DFT results

Br2 H1 K1 (space group C2/c, No. 15), on the lattice of KHI2 by DFT-PBEsol (remark: without LO-TO splitting) → maximum zone-center phonon frequency (no LO-TO splitting) 1109 cm⁻¹
Mg1 O1 (space group Pm-3m, No. 221) by rigid-ion Morse (force field) → ΔE relative to the B1 phase 513.4 meV per atom